PET-OMat-S (machine-learned potential) predicts that rutile SnO₂ has a lowest q = 0 optical phonon frequency ν_opt (minus sign if imaginary) of -67.17 1/cm.